Calculated properties

C₁₀H₂₈N₃₂O₈ in No. 2 by r²SCAN + SOC => valence spin splitting 0.00 meV, valence spin splitting coefficient α 0.00 eV Å, conduction spin splitting 0.00 meV, conduction spin splitting coefficient α 0.00 eV Å
NaCuTe in No. 129 by r²SCAN + SOC => valence spin splitting 0.00 meV, valence spin splitting coefficient α 0.00 eV Å, conduction spin splitting 0.00 meV, conduction spin splitting coefficient α 0.00 eV Å
Sn₃As₂S₆ in No. 147 by r²SCAN + SOC => valence spin splitting 0.00 meV, valence spin splitting coefficient α 0.00 eV Å, conduction spin splitting 0.00 meV, conduction spin splitting coefficient α 0.00 eV Å
CeBr₂Cl₂ in No. 13 by r²SCAN + SOC => valence spin splitting 0.00 meV, valence spin splitting coefficient α 0.00 eV Å, conduction spin splitting 0.00 meV, conduction spin splitting coefficient α 0.00 eV Å
C₆H₆N₂O₂ in No. 14 by r²SCAN + SOC => valence spin splitting 0.00 meV, valence spin splitting coefficient α 0.00 eV Å, conduction spin splitting 0.00 meV, conduction spin splitting coefficient α 0.00 eV Å
C₁₂H₁₀Br₂N₂Zn in No. 2 by r²SCAN + SOC => valence spin splitting 0.00 meV, valence spin splitting coefficient α 0.00 eV Å, conduction spin splitting 0.00 meV, conduction spin splitting coefficient α 0.00 eV Å
Ba₈PtSi₂O₁₄ in No. 12 by r²SCAN + SOC => valence spin splitting 0.00 meV, valence spin splitting coefficient α 0.00 eV Å, conduction spin splitting 0.00 meV, conduction spin splitting coefficient α 0.00 eV Å
CaLa2Se4 in I-42d by r²SCAN + SOC => valence spin splitting 0.00 meV, conduction spin splitting 0.00 meV, conduction spin splitting coefficient α 0.06 eV Å
Rb₂ZrAs₂S₆ in No. 147 by r²SCAN + SOC => valence spin splitting 0.00 meV, valence spin splitting coefficient α 0.00 eV Å, conduction spin splitting 0.00 meV, conduction spin splitting coefficient α 0.00 eV Å
CdTiO₃ in No. 33 by r²SCAN + SOC => valence spin splitting 0.00 meV, conduction spin splitting 0.00 meV, conduction spin splitting coefficient α 0.09 eV Å
C₁₃H₁₀ClNO in No. 2 by r²SCAN + SOC => valence spin splitting 0.00 meV, valence spin splitting coefficient α 0.00 eV Å, conduction spin splitting 0.00 meV, conduction spin splitting coefficient α 0.00 eV Å
Cs₂AlHF₄ in No. 123 by r²SCAN + SOC => valence spin splitting 0.00 meV, valence spin splitting coefficient α 0.00 eV Å, conduction spin splitting 0.00 meV, conduction spin splitting coefficient α 0.00 eV Å